Computed values

r2SCAN+U run on ZnMnF6 (space group R-3) finished: valence-band hole effective mass within the ab plane = 10 mₑ, c-axis hole effective mass = 13 mₑ